DFT results

[rev-vdW-DF2//r²SCAN+rVV10] fluorine-terminated m-HfO2(-111) with a F surface density of 18.3 nm⁻², etch step *HfF4 + HF(g) → *HfF4-F + H (on 1 O) (HF splitting its H-F bond), Hf site with initial d(Hf–O) = 1.96, 1.98, 2.22 Å and d(Hf–F) = 2.01, 2.05, 2.14, 2.34 Å, 1.31 nm² supercell (remark: not checked against measurements; the surface is metastable, as it has a lower form): energy barrier from the adsorbed state = 1.30 eV, TS energy relative to separated reactants = 0.68 eV, reverse barrier (from the adsorbed state) = 0.38 eV
[r2SCAN meta-GGA] SiO2/Si0.5Ge0.5(001) strained to Si, Si dangling bond (backed by two Si and one Ge, a model of the Pb1 centre) near the interface, 1.0 Å into the Si0.5Ge0.5 from interface 1, total charge -1, reaction: Si-H → bare Si + H in a nearby bond (remark: one path at one site in one model; the bonds that change differ from those named; the same calculation in HSE06 missed its lab check): reverse activation energy = 0.30 eV
[r2SCAN meta-GGA] In-Ga-Zn oxide (amorphous, 5:1:3 metal atomic ratio), In atom (bonded to 5 O at 2.11 to 2.23 Å), pristine, quenched model 6 (remark: such values missed their lab check, which had only other elements; a learned potential made the glass; the sign means little, as η is near 1): ¹¹⁵In quadrupolar coupling constant C_Q = 169 MHz, η (EFG) = 0.96
[PBEsol on rescaled r²SCAN geometries] one additional Cl atom incorporated in an amorphous Ti42Si8N50 matrix, in one cell, at the most stable site, with nearby atoms Ti 2.45, Ti 2.50, Ti 2.56, Ti 2.60, N 2.78, Si 2.81 Å away, without zero-point energy (remark: not checked against measurements; a most stable site has a host atom moved to another place, and a lower one may have been missed; a learned potential made the glass): E_sol (most stable site, per atom, vs. Cl2 gas) = -1.94 eV
[r2SCAN meta-GGA] monoclinic ZrO2 (space group P21/c), Sn on Zr's site, net spin 1 μB at charge -1 and 0 μB at charge -2 (remark: one charge is never the lowest (negative U); the host also self-traps holes; such energies were too low in their lab check): vertical emission energy for radiative capture of a hole by the defect in charge state -2 = 2.44 eV
[ωB97X-D3(BJ)] gas-phase oxygen atom transfer reaction Mo(CH2CHCHCH2)2 + N2O → MoO(CH2CHCHCH2)2 + N2: net charge on the Mo atom in reactant 1 by Hirshfeld partitioning = 0.45 e, length of the reacting N–O bond in the second reactant = 1.18 Å, Mayer bond order of the reacting N-O bond in the second reactant = 1.74, Hirshfeld partial charge on N at the reaction site of the second reactant = 0.22 e
[r2SCAN meta-GGA] ZrHfO4 (space group #2), substitutional cadmium impurity at the hafnium site, ordered alloy: Bader charge on Cd for defect charge state q = 0 = 1.36 e, Bader charge on Cd for defect charge state q = -2 = 1.37 e
[r²SCAN+rVV10 on rescaled r²SCAN geometries] TiSi2 (space group Cmcm), Br migration by the interstitial mechanism, at rest Br takes a site of Si and pushes that atom out (remark: not checked against measurements; the lowest interstitial has a host atom off its site, which may take a high barrier to reach; the small cell strains the saddle, raising its energy; the barrier for three-dimensional diffusion is at rougher settings; one hop wasn't confirmed by a DFT saddle, so a barrier may be higher; a lower path may have been missed; reaching this path from the most stable site may cost more): migration barrier for 3D diffusion without ZPE correction = 2.12 eV, ZPE-corrected 3D migration barrier (ZPE from r2SCAN) = 2.12 eV
[r2SCAN meta-GGA] Ta (space group #136), interstitial carbon (C_i) diffusion, C in 5-fold Ta coordination at the rate-determining saddle point for three-dimensional diffusion: d_min(C-Ta) = 2.01 Å, C offset from the nearest ideal Ta position = 1.54 Å, jump length λ of the carbon atom = 1.68 Å
[RPBE on r²SCAN geometries] Re (space group #194), yttrium diffusion by exchange with a vacancy, Re-site substitutional–vacancy pair, vacancy also on the Re site (remark: the same calculation in r2SCAN missed its lab check on differences between solutes; may not be converged with the cell's size): Q with thermal equilibrium vacancies = 3.83 eV, activation energy for diffusion with a frozen-in vacancy concentration = 0.70 eV
[HSE06 hybrid DFT] C (space group #227), selenium substitutional, spin magnetic moments of 1 and 0 μB in charge states +1 and 0, respectively (remark: such values missed their lab check): photoluminescence linewidth at 0 K for recombination of a conduction-band electron with the defect in charge state +1 = 0.32 eV, luminescence band width at 0 K for capture of a hole by the defect with charge 0 = 0.34 eV
[HSE06 ΔSCF on r²SCAN+rVV10 geometries] amorphous Ta2O5 surface at a coverage of 4.7 OH per nm², Cl atom (in Cl3Ti; bonded to Ti; accepting an H bond from O; one of 3 alike) of the adsorbed product of the step O-H* + TiCl4 → O-TiCl3* + HCl, adsorbed at a surface density of 0.79 × 10¹⁴ per cm² (remark: not checked against measurements; one small patch, and a learned potential made the glass; the surface is metastable, as it has a lower form; the product may have lower forms): Cl 2p3/2 core-level shift (CLS) from the line of Cl bound to Ti in gas-phase TiCl4 = -2.85 eV
[r²SCAN+rVV10] free-standing HfO2 slab (parent phase: polar orthorhombic Pca21, orientation: (111), cation layers: 6), P along c, 1 × (+OH⁻ positive face, +H⁺ negative face), 2 Gd-for-Hf substitution and 1 V_O per 45 Å² surface cell, dopants in the first cation layer at the P-tail face (remark: this method missed its lab check; includes a lasting rearrangement of the host; the doped film is only metastable with the dopants in the middle): seg. energy w.r.t. mid-slab (favorable if negative) = -0.871 eV per Gd
[ωB97X-D3(BJ)] pre-reactive complex in the gas-phase insertion reaction of InF3 with SiHCl to give In(SiHClF)F2, multiplicity = 1: In–F distance (bond broken in the reaction) = 2.16 Å, Mayer bond order of the reaction's scissile In–F bond = 0.30, In-Si bond distance (bond that forms during the reaction) = 3.21 Å, Mayer bond order of the new In–Si bond made by the reaction = 0.03, Si-F bond distance (bond that forms during the reaction) = 1.78 Å, Mayer bond order of the new Si–F bond made by the reaction = 0.68
[r²SCAN+rVV10] Ru(0001) with a (2×2) O adlayer at quarter-monolayer coverage in hcp hollows, band of the C-C stretch of CH bonded to two C and Ru (mixed with the bend of CH bonded to two C and two Ru; bend of CH bonded to two C and Ru; the 2nd highest in wavenumber of 3 such; one mode per cell) at the reacting site after the step RuCp2 → C10H9Ru* + H* (RuCp2 dissociates at a C-H bond of a ring), cell covering 1.0 square nanometres (remark: not checked against measurements; the product may have lower forms): infrared band strength per cell for out-of-plane polarisation = 0.0 km/mol
[PBEsol on HSE06 geometries] tetragonal TiSrO3, substitutional iridium impurity at the titanium site, charge +1, spin 1, about C1 symmetry, nucleus: Sr with 12 O at 2.64 to 2.87 Å, 3.4 Å from the atom with the most spin (remark: some of the distortion may be the host's own; the sign means little, as η is near 1): ⁸⁷Sr quadrupolar coupling constant CQ = -7.80 MHz
[r²SCAN on HSE06 geometries] 4H-SiC, substitutional vanadium impurity at the silicon site neighboring a substitutional boron impurity at the carbon site, 4H polytype, charge -1, spin 1/2, on the quasi-cubic site of C and the quasi-cubic site of Si, about Cs symmetry, nucleus: C with 3 Si at 1.85 to 1.87 Å and 1 V at 1.97 Å, 1.97 Å from the atom with the most spin (remark: a mean over unlike nuclei or directions; sensitive to the k-mesh): site spin magnetisation (Voronoi-cell integration) = -0.007 electrons
[r²SCAN-D4//ωB97X-D3(BJ)] gas-phase dissociative ionization e⁻ + Pt(CO)3(SMe2) → Pt(CO)3⁺ + Me2S + 2 e⁻ (remark: not checked against measurements): thermochemical threshold at 0 K = 9.31 eV
[rev-vdW-DF2//r²SCAN+rVV10] SiH2(NHtBu)2 adsorbed on bare Si0.5Ge0.5(100), with buckled dimers (p(2×2)), adsorbed without dissociation, 0.41/nm² (remark: the same calculation in r2SCAN+rVV10 missed its lab check; one random arrangement of the alloy; at best metastable, as a reacted form is lower in r2SCAN+rVV10): adsorption energy (negative if bound) = -1.33 eV
[HSE06 on r²SCAN geometries] In2O3 (Ia-3) with I on 4.17% of the O sites (1.9×10²¹ cm⁻³), periodic array of neutral dopants, at the undoped r2SCAN lattice, no spin-orbit coupling (remark: this method missed its lab check): computed energy gap change due to doping, between the band edges of host character = -0.044 eV
[harmonic transition-state theory on RPBE//rev-vdW-DF2] the reaction N2H4* → 2 NH2* on Rh(111) precovered with 1.3 hfac per nm², 1.57 nm² cell, hfac: hexafluoroacetylacetonate (remark: any barrier to entering the layer is left out): log10 γ (reaction probability per gas-phase collision with the surface, no blocking by the layer, 300 °C) = -0.1
[transition-state theory on ωB97M-V//r²SCAN+rVV10] hydroxylated (101) surface of α-cristobalite SiO2, 4.9 OH nm⁻², all single silanols, reaction O-V(NMe2)3* + H2O + H2O → O-V(NMe2)2(OH)* + HNMe2 + H2O (co-reactant's ligand exchange; following O-H* + V(NMe2)4 → O-V(NMe2)3* + HNMe2; the grafted V is bonded to one O of the surface), cell cross-section 1.63 nm² parallel to the surface (remark: r2SCAN+rVV10 missed its lab check on barriers; the products lie above the transition state; the reference surface isn't in its lowest form; the reference surface relaxed to a lower form): log₁₀ of the first-order rate constant for reaction from the adsorbed state, in s⁻¹, at 100 °C = 5.9, log₁₀ of the first-order rate constant for reaction from the adsorbed state, in s⁻¹, at 200 °C = 6.7, log₁₀ of the first-order rate constant for reaction from the adsorbed state, in s⁻¹, at 300 °C = 7.2, log₁₀ of the first-order rate constant for reaction from the adsorbed state, in s⁻¹, at 400 °C = 7.5
[r²SCAN on HSE06 geometries] wurtzite AlN, silicon–beryllium complex (Si_Al–Be_Al), charge +1, spin 1/2, about Cs symmetry, nucleus: Al with 4 N at 1.87 to 1.89 Å, 1.89 Å from the atom with the most spin (remark: the isotropic part lacks core polarization): ²⁷Al isotropic hyperfine coupling constant = -27.4 MHz, ²⁷Al anisotropic hyperfine constant b (A∥ = a + 2b) = 0.92 MHz
[ωB97X-D3(BJ)] Al(CH3)2Cl + SiF4 → Al(CH3)ClF + SiF3CH3 ligand-exchange transition state in the gas phase, singlet pathway: Al-C distance (breaking bond) = 2.02 Å, Al–C Mayer BO (bond being broken) = 0.74, Si-F distance (breaking bond) = 1.70 Å, Si–F Mayer BO (bond being broken) = 0.76, length of the forming Al–F bond = 1.88 Å, MBO of the forming Al–F bond = 0.47